First-principles data

| formula | space group | case | functional | remark | result |
|---|---|---|---|---|---|
| non-crystalline Ga-Zn oxide of metal composition Ga:Zn = 1:5 | - | O atom (bonded to 1 Ga and 2 Zn; to 1 Ga and 3 Zn without the defect; 3.69 Å from the defect) at interstitial H (charge -1; as a hydroxyl; nearest metals Ga at 2.3 Å, Zn at 2.6 Å, Zn at 2.7 Å, Ga at 2.7 Å and Ga at 3.4 Å) | r²SCAN | such values missed their lab check; a learned potential made the glass; metals trap two of the electrons, and in HSE06 such forms are almost never as stable as charge +1 | oxygen-17 quadrupolar coupling C_Q 4.17 MHz; electric field gradient asymmetry parameter 0.49 |
| a Ga dangling bond (backed by three N) near the interface of SiO2 on the polar faces of GaN | - | 0.7 Å into the GaN from interface 1, the Ga face, (0001), of GaN against SiO2, total charge 0, reaction: among the atoms of Ga• + H2S, a step that breaks Ga-O, Ga-O and S-H and forms Ga-H and Ga-S | RPBE | one path at one site in one model; a more direct path may be much lower; the top is that of the reactants' approach, before the bond breaks; not checked against measurements | energy at the top of the minimum-energy path relative to the unreacted neutral dangling bond and isolated H₂S 2.19 eV |
| aqueous-phase [Sn(C₂H₈N₂)(C₂H₉N₂)(OH)]2+ | - | distorted seesaw, singlet, ligand bound by 3 amine N, protonated at amine N; ligand, in any protonation state: ethylenediamine | B3LYP-D4/C-PCM with no outer waters | - | O-H bond distance (most positive H) 0.969 Å; zero-point energy 668.1 kJ mol⁻¹; co-ordination number of the tin centre 4 |
| Ru(0001) with no preadsorbed species | - | band of the rock of CH3 bonded to N (the highest in wavenumber of 3 such; one mode per cell) at the reacting site before the step NMe2* → MeN=CH2* + H* (earlier: NMe2 is adsorbed alone), cell area 1.0 nm² | GGA-PBEsol | such values missed their lab check in r2SCAN+rVV10 | harmonic wavenumber 1159 cm^-1 |
| F-terminated Ge(110) (one F per surface Ge atom) | - | etch step (*Ge)(*GeF)2GeF + H2O(g) → (*Ge)(*GeF)GeF(OH) + *GeHF (H2O breaking the Ge-Ge chain bond), 1.36 nm² surface cell | rev-vdW-DF2//r²SCAN+rVV10 | not checked against measurements | energy of adsorption before reaction (negative = favourable) -0.55 eV; ΔE_rxn from isolated reactants to product 0.44 eV |
| β-Si₃N₄(0001) (NH₂: 6.0/nm², NH: 6.0/nm²) | - | reaction N-AlMe(OiPr)* + N2H4 → N-Al(OiPr)(NHNH2)* + CH4 (co-reactant's ligand exchange; following N-H* + AlMe2(OiPr) → N-AlMe(OiPr)* + CH4; the grafted Al is bonded to one N and two NH2 of the surface), 1.50 nm² supercell | transition-state theory on r²SCAN+rVV10 | this method missed its lab check on barriers; a lower path may exist | log10(k/s⁻¹) from the adsorbed state at 300 °C 3.1; log10(k/s⁻¹) from the adsorbed state at 400 °C 4.6 |
| zincblende ZnSe | F4̄3m | (v(Zn) + v(Zn)) complex, global-minimum configuration found for each charge state | HSE | not checked against measurements | relaxation volume in charge state -2 with the Fermi level at the valence band maximum -12.6 Å3; defect relaxation volume in charge state -2 at EF = E_CBM -35.7 Å3; lowest (most negative or least positive) strain derivative of the formation energy among defect orientations, (001) biaxial tension, charge state -2, Fermi level at the valence band maximum 11 meV/%; max. slope of formation energy vs. (001) biaxial tensile strain across orientational variants of the defect, q = -2, EF = VBM 102 meV/%; strain derivative of the defect formation energy for uniaxial stress along [110] (tensile strain positive), charge state -2, EF at the VBM, minimum over defect orientations 0 meV/%; max. dE_f/dε over orientations (uniaxial stress ∥ [110], tensile ε > 0, q = -2, EF = E_VBM) 81 meV/% |
| non-crystalline Ga-Zn oxide of metal composition Ga:Zn = 1:1 | - | O atom (bonded to 2 Ga and 2 Zn; 3.12 Å from the defect) (the higher in shift of 2 such) at an O vacancy holding two H (charge 0; as two H on metals; the missing O was bonded to 2 Ga and 1 Zn; nearest metals Ga at 1.8 Å, Ga at 1.9 Å, Zn at 2.4 Å, Zn at 2.6 Å and Ga at 3.4 Å) | r²SCAN | not checked against measurements; a learned potential made the glass; includes a lasting rearrangement of the glass; with the core hole its sign may differ | initial-state O 1s core-level binding energy shift relative to the O average in the defect-free film 0.58 eV; initial-state ΔBE(O 1s) vs. the same atom without the defect -0.02 eV |
| amorphous phase of In-Ga-Zn-O with 1:3:6 cation stoichiometry | - | O atom (bonded to 2 Ga and 1 Zn at 1.87 to 1.97 Å), no defects, quench #7 | HSE06 on r²SCAN geometries | such values missed their lab check; a learned potential made the glass; the sign means little, as η is near 1 | oxygen-17 quadrupolar coupling C_Q 4.10 MHz |
| interstitial H in non-crystalline In-Ge oxide of metal ratio In:Ge = 5:1 | - | 155-atom model no. 2, EF = E_CBM, chemical potential from ½H₂ | HSE06 (relaxed in HSE06) | a learned potential made the glass; the activation energy is too high, to judge by measurements on In-Ga-Zn oxides; corrected for the glass's own relaxation | ΔEf(min) + ΔEm(long-range) for charge state +1 -0.44 eV |
| MoBr₂/MoSi₂(110) (tetragonal phase, Mo/Si-terminated) | - | - | rev-vdW-DF2 | - | minimum bond length from adsorbed-species molybdenum to surface silicon 2.34 Å; shortest Mo_ads–Mo_surf distance 2.65 Å; minimum bond length from adsorbed-species bromine to surface molybdenum 2.69 Å; r_max(Mo–Br), adsorbate-internal bonds 2.55 Å |
| clean rutile GeO₂ (110) surface | - | ordered monolayer of the amine C18H39N (R-NH2 → RNH2*, R = octadecyl), coverage 3.74 molecules nm⁻², 2 per surface cell | rev-vdW-DF2 | this kind of calculation missed its lab check; sensitive to the slab's thickness; such tilts were far too large | average chain tilt angle with respect to the surface normal 48 ° |
| cuprite Cu₂O | - | (Mg(Cu) + Na(Cu)) complex, global-minimum configuration found for each charge state | HSE | not checked against measurements | shift of the defect formation energy on -1.5% hydrostatic volume change, q = +1, Fermi level pinned at the valence band maximum -136 meV; shift of the defect formation energy on +1.5% hydrostatic volume change, q = +1, Fermi level pinned at the valence band maximum 109 meV; strain-induced change in formation energy of the defect in charge state +1 with the Fermi level at the valence band maximum, most favourable orientation, (001) biaxial strain of -2% -122 meV; strain-induced change in formation energy of the defect in charge state +1 with the Fermi level at the valence band maximum, most favourable orientation, (001) biaxial strain of +2% 84 meV; E_form(ε = -1%) − E_form(ε = 0), uniaxial σ ∥ [110], q = +1, EF = EV, lowest-energy orientation -24 meV; E_form(ε = +1%) − E_form(ε = 0), uniaxial σ ∥ [110], q = +1, EF = EV, lowest-energy orientation 11 meV |
| unsupported 6-cation-layer HfO₂ (001) slab cleaved from the tetragonal P42/nmc phase | - | planes indexed using lattice constants 3.6, 3.6, 5.2 Å, after adsorption of 1 HCl on each face of the 25 Å² cell | LDA on r²SCAN+rVV10 geometries | not checked against measurements; the film left that phase as it relaxed, and what it became depends on the search; the bare film is only metastable | reaction energy per HCl taken up by the bare film (negative if exothermic) -2.459 eV |
| α-AlF₃(011̄2), 5c site | - | ligand transfer F* + SiCl3(CH3) → Cl* + SiFCl2(CH3), which hands Cl to a top Al atom (originally bonded to 5 F), 1.92 nm² surface cell | r²SCAN+rVV10 | this method missed its lab check on barriers | activation energy Ea, referenced to the adsorbed state 0.29 eV; apparent activation barrier relative to the separated reactants -0.57 eV; transition-state energy relative to the adsorbed products 0.25 eV |
| wurtzite GaN | P63mc | Al on Ga's site next to interstitial F, charge 0, spin 1/2, about Cs symmetry, nucleus: Ga with 4 N at 1.88 to 1.95 Å, 1.88 Å from the atom with the most spin | r²SCAN on HSE06 geometries | this charge is never the stable one | ⁶⁹Ga nuclear quadrupole coupling eQV_zz/h 18.3 MHz; atomic spin population (Voronoi partitioning) -0.006 electrons |
| H₂O on Ir(211) with 12.8 preadsorbed F atoms per nm² | - | surface cell area 1.09 nm² | rev-vdW-DF2 | the layer rearranges into a higher form than its reference, and a lower one may exist | minimum bond length from adsorbed-species oxygen to surface iridium 2.12 Å; r_max(O–H), adsorbate-internal bonds 1.01 Å |
| SiH₄* → SiH₃* + H* on CsCl-type RuSi(110), Ru/Si termination, 2.1 C(CH2)3 per nm² precoverage | - | 0.97 nm² cell, tmm: trimethylenemethane | rev-vdW-DF2 | this method missed its lab check on clean surfaces' barriers | Ea,rev (from separately adsorbed products) 0.47 eV; transition-state level on the energy profile, with the gas-phase reactant as zero -1.30 eV |
| monoclinic ZrO₂ | - | Mn(Zr), -1 charge state, S = 2, near-C1 symmetry | HSE | - | total spin population on the Mn atoms 3.85 electrons; total spin population on the O atoms 0.11 electrons; total spin population on the Zr atoms 0.04 electrons |
| surface reaction H₂* + F* → HF* + H* on the Pt(111) surface | - | - | optB88-vdW//rev-vdW-DF2 | not checked against measurements | reaction energy with each species adsorbed separately -1.22 eV |
| Cl_O defect in a-Ga-Zn-O (Ga/Zn = 5/1) | - | averaged over sites | HISS | a learned potential made the glass; not checked against measurements; the sites that gave a value needn't be typical | O-vacancy filling reaction energy vs. ½Cl₂ (q_empty = +2, q_filled = +1, EF at CBM, favorable below zero) -2.21 eV |
| the gas-phase oxidative addition IrH(CO)3 + Si2H6 → IrH(SiH3)2(CO)3 | - | - | transition-state theory with Eckart tunneling on r²SCAN-D4//ωB97X-D3(BJ) | the same calculation in ωB97M-V missed its lab check on rates; may be far slower at low pressure | common logarithm of the high-pressure limiting rate coefficient in cm³ molecule⁻¹ s⁻¹ at 100 °C -15.8; common logarithm of the high-pressure limiting rate coefficient in cm³ molecule⁻¹ s⁻¹ at 200 °C -15.5; common logarithm of the high-pressure limiting rate coefficient in cm³ molecule⁻¹ s⁻¹ at 300 °C -15.4; common logarithm of the high-pressure limiting rate coefficient in cm³ molecule⁻¹ s⁻¹ at 400 °C -15.2 |
| bare (111)-oriented copper surface | - | C atom (bonded to 3 H and C) of intact adsorbed HexSH, at a coverage of 0.67/nm² | r²SCAN on r²SCAN+rVV10 geometries | - | net Bader charge of the carbon atom in the ground state 0.02 e; final-state Bader charge of C, including the core-hole charge -1.11 e; increase in the adsorbate's Bader electron population with the core hole (an overestimate of the charge transfer) 0.27 |
| oxygen on the sulfur site near the a-HfO₂/1L-MoS₂ interface | - | 2.1 Å from interface 1 on the monolayer MoS₂ side, 3-fold Mo-coordinated site | TASK | one site in one model; shallow levels aren't counted | stable charge state q for all Fermi levels in the gap of the MoS₂ monolayer 0.00 e |
| first intermediate in the aqueous cleavage of the Ge-Si bond of Ge(OH)2-Si on an edge of a ten-atom cage cut from silicon and capped with H, as on a (100) face, with Si elsewhere (a cluster model of SiGe) by OH⁻ | - | 3 further explicit waters, etchant at 1 mol/L, associative path; at this point: adduct | B3LYP-D4/C-PCM | - | length of the Ge–Si bond to the leaving group 2.411 Å |
| ordered Mg₀.₁₂₅Zn₀.₈₇₅Se | F4̄3m | Ba(Zn), ordered alloy, Wyckoff position 4b, coordinated by 4 Se at an average distance of 2.47 Å | r²SCAN with HSE06 band edges | - | upper limit of the stable charge-state range 1 e; minimum stable charge q_min 0.00 e |
| pair of parallel-oriented WSi₂N₄ septuple layers stacked AbBcBbA BcCaCcB from bottom to top | - | +2% equibiaxial strain, bottom-up stacking notation, uppercase anions | optB86b-vdW | not checked against measurements | interlayer spacing d (between the facing atomic planes) 2.974 Å; electrostatic potential difference (vacuum above minus vacuum below) 179.4 mV; interlayer shear phonon frequency with the layers treated as rigid 16.2 cm^-1; out-of-plane rigid-layer mode frequency 28.0 cm^-1; mean on-site electrostatic potential of the top layer with respect to that of the bottom layer 175.2 mV |
| ordered Hf₀.₅Zr₀.₅O₂ | P1̄ | Re(Hf), atomically ordered alloy | r²SCAN with HSE06 band edges | a further charge may be stable | upper limit of the stable charge-state range 3 e; minimum stable charge q_min -3 e |
| non-crystalline Ga₂O₃ | - | O atom (of a hydroxyl; neighbours Ga at 1.96 Å (which has 5 O), Ga at 2.05 Å (6 O), Ga at 2.14 Å (5 O); H at 0.992 Å; 0.99 Å from the defect) at interstitial H (charge +1; as a hydroxyl; nearest metals Ga at 2.4 Å, Ga at 2.4 Å, Ga at 2.5 Å, Ga at 2.5 Å and Ga at 2.6 Å) | LAK with a full core hole on r²SCAN geometries | such values missed their lab check; a learned potential made the glass | O K-edge absorption onset shift relative to the same atom without the defect 1.98 eV; shift in the center of gravity of the O K-edge absorption relative to the same atom without the defect 0.72 eV |
| cassiterite (SnO₂) | - | Agᵢ diffusion, path: the lowest for long-range travel along one line, charge +1 | r²SCAN | not checked against measurements | energy barrier to migration with the cell volume changed hydrostatically by -1.5% 0.139 eV; energy barrier to migration with the cell volume changed hydrostatically by +1.5% 0.091 eV; migration energy at -2% biaxial strain in the (001) plane 0.174 eV; migration energy at +2% biaxial strain in the (001) plane 0.059 eV; minimum hopping barrier among orientations at ε = -1% under uniaxial stress σ ∥ [100] 0.113 eV; minimum hopping barrier among orientations at ε = +1% under uniaxial stress σ ∥ [100] 0.101 eV |
| glassy GeSe | - | reaction Ge-Se + HF → Ge-F + H-Se of one molecule with one Ge-Se bond, for one 2.37 Å bond between the attacked Ge (bound to 2 Se, 2 Ge) and the leaving Se (bound to 2 Ge, bond angle 113°), selected for a low-energy transition state | PBE0-D3(BJ) on r²SCAN+rVV10 geometries | the same calculation in r2SCAN+rVV10 missed its lab check on reaction energies; a learned potential made the glass; the attacked bond doesn't fully break | ΔrE relative to the infinitely separated molecule and glass, negative if exoergic 0.32 eV |
| non-crystalline In-Ga oxide of metal composition In:Ga = 1:2 | - | In atom (bonded to 5 O; to 6 O without the defect; 3.64 Å from the defect) at an O vacancy (charge 0; the missing O was bonded to 1 In and 2 Ga; nearest metals Ga at 1.7 Å, In at 1.8 Å, Ga at 2.4 Å, Ga at 3.4 Å and Ga at 3.4 Å) | LAK on r²SCAN geometries | such values missed their lab check, which had only other elements; a learned potential made the glass; it may ionize in a larger cell | C_Q(¹¹⁵In) 228 MHz |